DFT results

Crystal  Case  Functional  Remark  Quadrupole coupling C_Q of ⁶⁷Zn [MHz]
low-density a-InGaZnO4 (ρ = 4.75 g/cm³)  Zn atom (bonded to 4 O at 1.91 to 2.07 Å), pristine structure from quench run 7  HSE06 on r2SCAN geometries  such values missed their lab check; a learned potential made the glass  -22.6